Calculated properties

α-cristobalite SiO$_2$(101) with 4.9 single Si-OH groups per nm², reaction O-GaMe2* → O-Ga(CH2)* + CH4 (hydrogen transfer between ligands; following O-H* + GaMe3 → O-GaMe2* + CH4; the grafted Ga is bonded to one O and one OH of the surface), 1.63 nm² surface cell / ωB97M-V//r2SCAN+rVV10 (remark: not checked against measurements; other bonds change too) / reaction energy (to the separated products) -0.28 eV / reaction energy (to the adsorbed products, before desorption) -0.43 eV / desorption energy of the gaseous product 0.15 eV
gas-phase dissociative ionization e⁻ + RhMe(CO) → Rh(CO)⁺ + CH3 + 2 e⁻ / PBE0-D3(BJ)//ωB97X-D3(BJ) (remark: not checked against measurements) / thermochemical threshold energy at 0 K 10.07 eV
clean tungsten (110) surface, reaction Hf(NMe2)4 → C8H23HfN4* + H* (by C-H scission; Hf(NMe2)4 = tetrakis(dimethylamido)hafnium) at a full inhibitor layer of benzenethiol (bound by PhSH → C6H5* + S* + ½ H2; 2.0 per nm²), less one molecule per cell,, 1.48 nm² supercell / r2SCAN+rVV10 / Bader charge of the reacting W atom at the transition state 0.21 e / Bader charge of the reacting C atom at the transition state 0.05 e / Bader charge of the reacting H atom at the transition state -0.13 e
Zr$_2$InC MAX phase, geometry optimized at the r²SCAN level / PBEsol + Boltzmann transport with a constant mean free path (remark: not checked against measurements) / transverse orbital magnetoresistance Δρ/ρ (averaged over three axes, with field times mean free path at 100 T nm) 1.5 % / transverse orbital magnetoresistance Δρ/ρ (averaged over three axes, with field times mean free path at 1000 T nm) 54 % / longitudinal orbital magnetoresistance Δρ/ρ (averaged over three axes, with field times mean free path at 100 T nm) 0.21 % / longitudinal orbital magnetoresistance Δρ/ρ (averaged over three axes, with field times mean free path at 1000 T nm) 4.3 %
Ti(C$_{12}$H$_{23}$P)$_2$Cl$_4$ in the solid state (where C$_{12}$H$_{23}$P has the SMILES string C$_1$CCC(PC$_2$CCCCC$_2$)CC$_1$), molecular crystal, space group P21/c, Z = 2 in the primitive cell / r2SCAN+rVV10//rev-vdW-DF2 (remark: the same calculation in rev-vdW-DF2 missed its lab check on differences between like compounds) / static sublimation energy (no vibrations) 210.9 kJ/mol / sublimation enthalpy at 298 K (estimated as the static energy minus 2RT) 206.0 kJ/mol
dissociation of AlH(PH$_3$)⁻ into Al(PH$_3$)⁻ and H in the gas phase / ωB97M-V//ωB97X-D3(BJ) (remark: not checked against measurements) / dissociation energy at 0 K 2.89 eV
Σ43 (335)[1-10] symmetric tilt grain boundary in CsCl-type RuAl / RPBE (remark: not checked against measurements; may depend on the cell's size) / grain boundary energy 1.251 J/m²
second intermediate in the aqueous cleavage of the Si-Ge bond of Si(OSiH3)2(GeH3)-GeH3 (a cluster model of SiGe under its native oxide) by F⁻, 3 further explicit waters, etchant at 1 mol/L, associative path; at this point: with the bond broken and a new group on the center / B3LYP-D4/C-PCM / Si-Ge distance (bond to the leaving group) 4.076 Å / Si-F distance (new bond) 1.627 Å / angle between the new bond and the bond to the leaving group 167 degrees